Simulation summary

1. rhombohedral Bi2Te3 (R-3m), Nb on Bi's site: r²SCAN+rVV10 (remark: the spin is unsure) Nb local moment for q = -1 (PAW sphere) 1.82 μ_B